With LDA, we obtain for polar orthorhombic (Pca21) ZrO2 with Ge on 6.25% of the cation sites and Ce on 6.25% of the cation sites (stress-free, one quasi-random Zr28Ge2Ce2O64 cell, single domain, axis 1 the long one and 3 along the polarization as counted from fluorite) (remark: not checked against measurements) a piezoelectric tensor component e$_{33}$ of -3.02 C m⁻², a piezoelectric tensor component e$_{31}$ of -0.62 C m⁻², a piezoelectric tensor component e$_{32}$ of -2.62 C m⁻², a piezoelectric tensor component e$_{15}$ of -0.18 C m⁻² and a piezoelectric tensor component e$_{24}$ of 1.36 C m⁻².